Calculated properties

Task: estimate the PBEsol result for tetragonal Au8PbGe3 in P-4m2, no. 115.
Answer: cell volume per atom 19.6 A^3/atom